Simulation summary

r²SCAN ΔSCF on r²SCAN+rVV10 geometries run on Co(0001) (clean surface), surface Co atom (bonded to 9 Co, and to Cl of the adsorbate; 0.1 Å above the adsorbate-free surface's top heavy atom; one of 6 alike) beside intact adsorbed MoCl5, adsorbed at an areal density of 1.19/nm² (remark: its lab check passed, but had no case like this; its calibration, in a metal, may not carry over; at best metastable, as a reacted form is lower; about the mean of a spin-split line) finished: core-level Co 2p3/2 binding energy (from the Fermi level, calibrated to one measured line) = 778.22 eV
r²SCAN ΔSCF on r²SCAN+rVV10 geometries run on clean Si-Co-Si trilayer-terminated CoSi2(111), surface Co atom (bonded to 7 Si, and to Cl of the adsorbate; 0.5 Å below the adsorbate-free surface's top heavy atom) beside adsorbed atomic Cl, adsorbed at an areal density of 0.91/nm² (remark: its lab check passed, but had no case like this; its calibration, in a metal, may not carry over) finished: core-level Co 2p3/2 binding energy (from the Fermi level, calibrated to one measured line) = 778.22 eV